DFT results

- adsorbate-free Si(001)-(2×1), reaction NH3(g) → NH2* + H* (dissociative adsorption) at neighbouring atoms of two dimers in one row (bare Si and bare Si), 2.36 nm² cell: HSE06-D3(BJ)//r²SCAN+rVV10 (remark: not checked against measurements) pre-reaction adsorption energy, negative when bound -1.65 eV